First-principles data

DFT-PBEsol predicts that tetragonal intermetallic Ti8Mo2NiPt (space group I4/mmm, #139) (+1.5% biaxial strain in the (100) plane) has a DOS within ~0.4 eV of EF of 1.290 states/eV per atom, a strain energy of 4.186 meV atom⁻¹ and an average in-plane stress (tensile positive) of 2.796 GPa.

DFT-HSE06 gives tetragonal rhodium zinc germanide (Rh2ZnGe) (space group P4/mmm, #123) a bulk modulus K of 198 GPa.

DFT-PBEsol gives tetragonal intermetallic TaRh3Zn2 (space group P4/mmm, #123) (remark: without LO-TO splitting) a top zone-centre optical mode of 219 1/cm.

GAM gives monoclinic intermetallic BaPd2Sn2 (space group C2/m, #12) a DOS within ~0.2 eV of EF of 0.538 states/eV per atom.